Simulation summary

Calculations on an O atom (neighbours Ga at 1.82 Å (which has 4 O), Zn at 1.88 Å (4 O), Zn at 2.01 Å (4 O), Ga at 2.22 Å (5 O); 3.53 Å from the defect) at an O vacancy (charge +2; the missing O was bonded to 2 In and 2 Zn; nearest metals Zn at 1.8 Å, Zn at 2.1 Å, In at 2.3 Å, In at 2.7 Å and Ga at 3.3 Å) in amorphous InGaZnO_x (In/Ga/Zn molar ratio 2/1/1) with HSE06 ΔSCF on r²SCAN geometries (remark: not checked against measurements; a learned potential made the glass; includes a lasting rearrangement of the glass; without the cell's charged background, about 0.2 eV higher per unit of positive charge) yield an O 1s chemical shift in binding energy, referenced to the average of all O sites in the defect-free film of 0.34 eV.
Calculations on an O atom (in ClMoO2; bonded to Mo; one of 2 alike) of the adsorbed product of the step Si-H* + MoO2Cl2 → Si-MoO2Cl* + HCl on 4H-SiC(0001) with a full monolayer of hydrogen atop the surface silicon atoms (coverage 1.02 per nm²) with PBEsol ΔSCF on r²SCAN+rVV10 geometries (remark: not checked against measurements; the product may have lower forms; less sure, as electrons probably drifted into a level that the hole pulls down) yield an O 1s binding energy shift relative to O bonded to Mo in gas-phase MoO2Cl2 of -2.07 eV.